DFT results

crystal & system & functional & remark & result \\
\hline
β-gallium oxide & silicon replacing gallium complexed with an oxygen self-interstitial, charge +1, at a 4-fold site of Ga and a 3-fold site of O, Cs symmetry, local vibrational mode: the highest of 5, mainly a stretch of O-O & PBEsol at r2SCAN's lattice & its lab check passed, but had no case like this & harmonic vibrational frequency 1032 cm⁻¹ \\
the reaction CCHCHC(O)CCHCHC* → CCHCHCCO* + CHCHC* on Pt(111) & - & r2SCAN+rVV10//rev-vdW-DF2 & the same calculation in rev-vdW-DF2 missed its lab check & activation energy from the adsorbed reactant 1.37 eV \\